Calculated properties

Q: What does r²SCAN give for GaAl2AsSb2 (P3m1)?
A: The enthalpy of formation is -0.31 eV per atom.

Task: estimate the r²SCAN result for alpha-tin monosulfide (Pnma, orthorhombic) ((001) in-plane biaxial strain of +3%) (remark: without LO-TO splitting).
Answer: maximum zone-center phonon frequency (no LO-TO splitting) 295 cm^-1

Q: What does HSE06 give for Cu$_2$CdSnSeTe$_3$ (Cm, monoclinic) ([010] axis strained uniaxially by -1.5%)?
A: The calculated band gap is 0.70 eV.

Task: estimate the PET-MAD-S 1.6 (machine-learned potential) result for Ti$_3$Mo$_5$ (P4mm, tetragonal).
Answer: isotropic shear modulus μ (Hill approximation) 45.30 GPa, Hill-averaged Young's modulus 123.6 GPa, stiffness matrix element C11 254.3 GPa, stiffness matrix element C12 106.9 GPa, stiffness matrix element C13 112.4 GPa and stiffness matrix element C33 202.7 GPa

Task: estimate the LDA result for Cs$_2$HgFBr$_3$ (Immm, orthorhombic).
Answer: conduction-band effective mass 0.47 m₀

Q: What does HSE06 give for ZnHg3SSeTe2 (Cm, #8)?
A: The hole effective mass (harmonic mean over directions) is 0.105 m₀ and the excess enthalpy over a mechanical mixture of I$\bar{4}$2m Hg$_4$SSeTe$_2$ and I$\bar{4}$2m Zn$_4$SSeTe$_2$ is 0.368 meV/atom.

Task: estimate the r²SCAN result for V$_2$CoC (R3m, rhombohedral) (cell parameters taken from V$_2$IrC) (remark: doubtful).
Answer: average distance from each atom to its closest neighbor 2.156 Å and average distance from the Co site to its 12 nearest neighbors 2.752 Å

Task: estimate the PBEsol result for CdZn$_3$S$_3$Te (P3m1, trigonal).
Answer: stiffness matrix element C44 16.58 GPa, Poisson's ratio (Voigt–Reuss–Hill average) 0.340, speed of sound (longitudinal, polycrystalline) 4.328 km/s, polycrystalline shear wave velocity 2.130 km/s and θ$_D$ from elastic constants 252.4 K

Q: What does HSE06 give for Hf$_3$Bi$_2$ (R$\bar{3}$m, rhombohedral)?
A: The volume is 25.1 Å^3/atom.

Task: estimate the mBEEF result for Cr2Ni (Fmmm).
Answer: enthalpy of formation 0.25 eV per atom

Q: What does PBEsol give for MgTiRhGa (F$\bar{4}$3m, cubic)?
A: The hole effective mass (harmonic mean over directions) is 0.920 m₀, the isotropic shear modulus μ (Hill approximation) is 52.13 GPa, the Hill-averaged Young's modulus is 139.4 GPa, the stiffness matrix element C11 is 167.4 GPa and the stiffness matrix element C12 is 130.1 GPa.

Q: What does PBEsol give for CdCo2P2 (I4/mmm) (+1.5% biaxial strain in the (100) plane)?
A: The volume is 13.2 Å^3/atom.

Task: estimate the evGW@r²SCAN result for KSnFI$_2$ (P2$_1$/m, monoclinic).
Answer: calculated min. direct gap 4.505 eV

Task: estimate the r²SCAN+D3(BJ) result for Ge$_7$C (Amm2, orthorhombic).
Answer: enthalpy of formation 0.33 eV per atom

Task: estimate the PBEsol result for PbZrP$_2$O$_8$ (P$\bar{3}$m1, trigonal).
Answer: calculated min. direct gap 4.087 eV

Q: What does rVV10 give for Cu$_2$Ag$_3$ (C2/m, monoclinic)?
A: The density of states N(E) averaged over approximately E$_F$ ± 0.2 eV is 0.277 states/eV per atom.